We ran r2SCAN+rVV10 on Au2BaLaSb2 (space group P63/mmc, no. 194) and found that its zz component of the Ba electric-field-gradient tensor in its principal axis system is 0.22 ×10²¹ V/m², its asymmetry parameter η of the Ba EFG tensor is 0.00, its Ba NQCC (absolute value) is 1.27 MHz, its highest zero-field quadrupole resonance frequency of the Ba nuclei is 0.636 MHz, its zz component of the La electric-field-gradient tensor in its principal axis system is 4.80 ×10²¹ V/m² and its asymmetry parameter η of the La EFG tensor is 0.00.
We ran r2SCAN+rVV10 on Cl4LiRbZn (space group P21/m, no. 11) and found that its zz component of the Rb electric-field-gradient tensor in its principal axis system is -1.59 ×10²¹ V/m², its asymmetry parameter η of the Rb EFG tensor is 0.62, its Rb NQCC (absolute value) is 5.14 MHz, its highest zero-field quadrupole resonance frequency of the Rb nuclei is 2.73 MHz, its zz component of the Li electric-field-gradient tensor in its principal axis system is 0.02 ×10²¹ V/m² and its asymmetry parameter η of the Li EFG tensor is 0.98.
When γ-C2S is calculated with r²SCAN, the zz component of the Si electric-field-gradient tensor in its principal axis system is -1.52 ×10²¹ V/m² and the asymmetry parameter η of the Si EFG tensor is 0.69.
When Ga2Mg2S3Se2 (space group P-3m1, no. 164) is calculated with r2SCAN+rVV10, the zz component of the Mg electric-field-gradient tensor in its principal axis system is 0.132 ×10²¹ V/m², the asymmetry parameter η of the Mg EFG tensor is 0.00, the Mg NQCC (absolute value) is 0.635 MHz, the highest zero-field quadrupole resonance frequency of the Mg nuclei is 0.191 MHz, the zz component of the Ga electric-field-gradient tensor in its principal axis system is -7.43 ×10²¹ V/m² and the asymmetry parameter η of the Ga EFG tensor is 0.00.
When Ni2PtTi2 (space group P4/mbm, no. 127) is calculated with r²SCAN, the zz component of the Ti electric-field-gradient tensor in its principal axis system is -1.59 ×10²¹ V/m², the asymmetry parameter η of the Ti EFG tensor is 0.23, the Ti NQCC (absolute value) is 9.49 MHz, the highest zero-field quadrupole resonance frequency of the Ti nuclei is 2.02 MHz, the zz component of the Ni electric-field-gradient tensor in its principal axis system is 8.15 ×10²¹ V/m² and the asymmetry parameter η of the Ni EFG tensor is 0.14.
When cubic double perovskite strontium magnesium tungstate is calculated with r²SCAN, the zz component of the Sr electric-field-gradient tensor in its principal axis system is 0.00 ×10²¹ V/m², the zz component of the Mg electric-field-gradient tensor in its principal axis system is 0.00 ×10²¹ V/m², the zz component of the W electric-field-gradient tensor in its principal axis system is 0.00 ×10²¹ V/m², the zz component of the O electric-field-gradient tensor in its principal axis system is 0.33 ×10²¹ V/m², the asymmetry parameter η of the O EFG tensor is 0.00 and the O NQCC (absolute value) is 0.201 MHz.
We ran r²SCAN on H6TcYb2 (space group Fm-3m, no. 225) and found that its zz component of the Tc electric-field-gradient tensor in its principal axis system is -0.12 ×10²¹ V/m², its asymmetry parameter η of the Tc EFG tensor is 0.39, its Tc NQCC (absolute value) is 0.382 MHz, its highest zero-field quadrupole resonance frequency of the Tc nuclei is 0.063 MHz, its zz component of the H electric-field-gradient tensor in its principal axis system is 0.76 ×10²¹ V/m² and its asymmetry parameter η of the H EFG tensor is 0.00.
We ran r2SCAN+rVV10 on Ba2GeSb2 (space group P21/c) and found that its zz component of the Ge electric-field-gradient tensor in its principal axis system is 8.28 ×10²¹ V/m², its asymmetry parameter η of the Ge EFG tensor is 0.64, its Ge NQCC (absolute value) is 39.3 MHz and its highest zero-field quadrupole resonance frequency of the Ge nuclei is 6.32 MHz.